Computed values

DFT-r2SCAN gives Cs₂CuMn₃F₁₂ (R-3m, #166) a magnetization M of 0.74 μB per atom. HSEsol predicts that rock-salt cadmium sulphide (Fm-3m, #225) has a calculated direct gap Eg,dir of 2.922 eV. When CdS (greenockite, P63mc) is measured, the band gap is 2.4 eV. DFT-PBE predicts that HfZrCo6B (P4mm) has a formation energy per atom of -0.35 eV/atom. DFT-PBE gives FeIr₃Sn₄ (R3, #146) (remark: not the ground state) a magnetization M of 0.17 μB per atom. DFT-PBE predicts that YSc₂N₃ (Immm, #71) (P = 6 GPa) has a longest Y bond length in the first coordination shell of 2.364 angstrom and a dilatation ΔV/V of -3.064 %. PET-OMat-S+D3(BJ) (machine-learned potential) gives Cs4CdAsP (R3m) a lowest zone-center optical phonon frequency (negative if imaginary) of 35.13 cm-1. DFT-PBE gives a 2D form of ordered W₀.₅Mo₀.₅S₃ a N(E) within ~0.2 eV of EF of 0.366 states/eV per atom. DFT-PBE predicts that ordered Si₀.₅Sn₀.₅ (R3m, #160) ((0001)-plane biaxial strain: -1.5%, cell clamped out of plane) has a N(E) within ~0.2 eV of EF of 0.116 states/eV per atom and an average in-plane stress (tensile positive) of -1.963 GPa. rev-vdW-DF2 predicts that Ga4C (P-43m) has a density of 5.904 g/cm3, a mean NN distance of 2.055 angstrom, a length of lattice vector a of 4.341 angstrom and an average distance from the C site to its 4 nearest neighbors of 2.055 angstrom. DFT-PBE gives Co₄Cu₃Al₇ (P3m1, #156) (-0.8% strain applied along the [11-20] axis) a ⟨ε⊥⟩ of 0.240 %. DFT-PBE gives Fe4PtNi3 (C2/m) (+0.5% biaxial strain in the (001) plane) a longest Fe bond length in the first coordination shell of 2.668 angstrom and a strain along the (001) plane normal of -0.531 %. PBE0@PBE predicts that MgZnSi₂O₆ (Cm, #8) ((100) biaxial strain, ε = +1%) has a calculated VBM–CBM gap of 6.34 eV. DFT-r2SCAN predicts that half-Heusler ScPdSb has a bulk modulus K of 108 GPa. r2SCAN+rVV10 predicts that tetragonal CuMnAs (P4/nmm, #129) has a magnetization M of 0.00 μB per atom. HSE06@PBE predicts that In₂GaAl₂As₅ (Imm2, #44) has a calculated direct gap Eg,dir of 1.293 eV. DFT-PBE predicts that ordered Hf₀.₄Zr₀.₆N (R-3m, #166) (+0.5% strain applied along the [010] axis) has a volume per atom of 12.0 Å³ per atom.